Computed values

When neutral antisite Ti on the Ru sublattice (Ti_{Ru}) in Pt5RuTi2 (space group Pbam) (32-atom cell) is calculated with GGA-PBEsol, the density of states within about 0.4 eV of the Fermi energy is 0.565 states/eV per atom. When As substituting for Ge (6-fold site) in TiV3C2Ge2 (space group P3m1) (1 in 8) is calculated with r²SCAN, the density of states within about 0.4 eV of the Fermi energy is 0.540 states/eV per atom. When CoFe6Ni (space group P4/mmm) is calculated with GGA-PBEsol, the density of states within about 0.4 eV of the Fermi energy is 0.918 states/eV per atom, the near-E_F spin polarization is -30.40 %, the highest spin moment of any atom is 2.589 μ_B, the magnetocrystalline anisotropy energy (positive for an easy axis) is -0.001 meV atom⁻¹, the magnetocrystalline anisotropy energy density (positive for an easy axis) is -0.021 MJ/m³ and the orbital contribution to the magnetic moment of the most magnetic element is 0.046 μ_B. When RuRh2NiAl4 (space group Amm2) is calculated with TM, the density of states within about 0.4 eV of the Fermi energy is 0.312 states/eV per atom. We ran GGA-PBEsol on a Ru dopant on a vanadium site (Ru_{V}) in vanadium(IV) oxide(R) (12.5% Ru) and found that its density of states within about 0.4 eV of the Fermi energy is 0.516 states/eV per atom, its near-E_F spin polarization is 54.06 %, its net spin magnetic moment per cell is 4.471 μ_B and its highest spin moment of any atom is 0.697 μ_B. We ran WC on a Pt dopant on an Ir site (Pt_{Ir}) in A15 IrV3 (space group Pm-3n) (12.5% Pt) and found that its density of states within about 0.4 eV of the Fermi energy is 0.883 states/eV per atom. When neutral antisite Ti on the Al sublattice (Ti_{Al}) in AlRh2Ti (space group I4/mmm) (32-atom cell) is calculated with GGA-PBEsol, the density of states within about 0.4 eV of the Fermi energy is 0.546 states/eV per atom. We ran HISS on a neutral Ge monovacancy (V_{Ge}) in Co7Ge6Ti4 (space group Im-3m) (34-atom cell) and found that its density of states within about 0.4 eV of the Fermi energy is 0.245 states/eV per atom. When a Sn dopant on an In site (Sn_{In}) in Ag4Ga3InLa2 (space group P-4m2) (1 in 4) is calculated with GGA-PBEsol, the density of states within about 0.4 eV of the Fermi energy is 0.587 states/eV per atom. We ran GGA-PBEsol on Ga8Sr3 (space group P-1) and found that its density of states within about 0.4 eV of the Fermi energy is 0.396 states/eV per atom. When AlIn5 (space group Fmmm) is calculated with r2SCAN+SOC, the density of states within about 0.4 eV of the Fermi energy is 0.415 states/eV per atom. We ran HISS on Pd8Pt4TiZr3 (space group I4/mmm) (remark: doubtful: the average over energy may be far from the value at the Fermi level itself, and can even change the other way) and found that its density of states within about 0.4 eV of the Fermi energy is 0.241 states/eV per atom. We ran r²SCAN on AgCuF6K2 (space group I4/mmm) and found that its density of states within about 0.4 eV of the Fermi energy is 0.328 states/eV per atom. When neutral antisite Ca on the Rh sublattice (Ca_{Rh}) in Ca2PRh3 (space group R-3m) (24-atom cell) is calculated with HISS, the density of states within about 0.4 eV of the Fermi energy is 0.294 states/eV per atom. When Pb substituting for Mg in MgPd4Zn3 (space group P4/mmm) (25% Pb) is calculated with r²SCAN, the density of states within about 0.4 eV of the Fermi energy is 0.250 states/eV per atom. We ran HISS on Mo substituting for In (11-fold site) in Pd2In3 (space group P-3m1) (1 in 18) and found that its density of states within about 0.4 eV of the Fermi energy is 0.270 states/eV per atom, its near-E_F spin polarization is 2.47 %, its net spin magnetic moment per cell is 3.339 μ_B and its highest spin moment of any atom is 3.013 μ_B. We ran BEEF-vdW on CdHg2Te3 (space group F222) and found that its density of states within about 0.4 eV of the Fermi energy is 0.370 states/eV per atom. We ran GGA-PBEsol on an O dopant on a N site (O_{N}) in Al2As2InN (space group Cm) (1 in 6) and found that its density of states within about 0.4 eV of the Fermi energy is 0.111 states/eV per atom. When a neutral B monovacancy (V_{B}) in BCa3Ir2 (space group C2/c) (24-atom cell) is calculated with GGA-PBEsol, the density of states within about 0.4 eV of the Fermi energy is 0.442 states/eV per atom. When Au2Bi3 (space group P63/mmc) is calculated with HSE12s, the density of states within about 0.4 eV of the Fermi energy is 0.338 states/eV per atom. When Sc3ZrO6 (space group P21/m) is calculated with HSE, the density of states within about 0.4 eV of the Fermi energy is 0.046 states/eV per atom. We ran HSE12s on CHfRuW (space group P-6m2) and found that its density of states within about 0.4 eV of the Fermi energy is 0.412 states/eV per atom. We ran r2SCAN+SOC on a Pt dopant on an Ir site (Pt_{Ir}) in Ca6IrSr2 (space group Fm-3m) (1 in 4) and found that its density of states within about 0.4 eV of the Fermi energy is 0.881 states/eV per atom. When a neutral Pt monovacancy (V_{Pt}) (8-fold site) in Mg5Pt3 (space group P-1) (32-atom cell) is calculated with HSE, the density of states within about 0.4 eV of the Fermi energy is 0.294 states/eV per atom.